DFT results

Q: What does r2SCAN+rVV10 give for K2CdO2 (Pbcn)?
A: The shear elastic modulus is 18 GPa and the Young's modulus (Y) is 49 GPa.

Task: estimate the r2SCAN meta-GGA result for HfTeCl₃ (P2/c).
Answer: shear elastic modulus 4 GPa and Young's modulus (Y) 10 GPa